DFT results

InGaAlP3 (P3m1, No. 156), lattice fixed to that of InGaAlAs3 by PBEsol => compression modulus 45 GPa
ordered GaP0.5As0.5 (Pmn21, No. 31) by PBEsol => compression modulus 77 GPa
Mn2CoAuSb2 (R3m, No. 160) by PET-OMat-S (machine-learned potential) => compression modulus 96 GPa
CdSc2O4 (R3m, No. 160) by MACE-MPA-0 (machine-learned potential) => compression modulus 102 GPa
LaZnNO (P4/nmm, No. 129) by SevenNet-0+D3(BJ) (machine-learned potential) (remark: doubtful: the cell is unstable against strain in DFT) => compression modulus 70 GPa
Zn3Ga2O6 (R3m, No. 160) by SevenNet-l3i5 (machine-learned potential) => compression modulus 155 GPa
ordered Hf0.75Zr0.25O2 (C2/c, No. 15) by SevenNet-l3i5 (machine-learned potential) => compression modulus 167 GPa
CdZnSiTe4 (Ama2, No. 40) by PET-OMat-S (machine-learned potential) => compression modulus 26 GPa
rock-salt titanium nitride (Fm-3m, No. 225) by PET-OMAD-S (machine-learned potential) => compression modulus 283 GPa [experiment: bulk modulus = 277 GPa]
Au2Se3 (Fdd2) by PBE => compression modulus 34 GPa
half-Heusler MgCuSb (F-43m, No. 216) by PBE => compression modulus 67 GPa
Rb2BaZnF6 (P4/mmm, No. 123) by PET-MAD-S 1.6+D3(BJ) (machine-learned potential) => compression modulus 43 GPa